Calculated properties

* amorphous InGaZnO4 of low density (5.53 g/cm³), H atom (neighbours Ga at 1.68 Å (which has 4 O), In at 1.95 Å (4 O); nearest O at 2.31 and 2.46 Å) at an O vacancy holding one H (charge -1; as H on metal; the missing O was bonded to 2 In and 1 Ga; nearest metals In at 1.4 Å, In at 2.1 Å, Ga at 2.7 Å, Ga at 3.2 Å and Zn at 3.2 Å): HSE06 on r²SCAN geometries (remark: such values missed their lab check, which had only other elements; a learned potential made the glass; it may ionize in a larger cell; metals trap two of the electrons, and in HSE06 such forms are almost never as stable as charge +1) C_Q(²H) 0.072 MHz, ηQ 0.22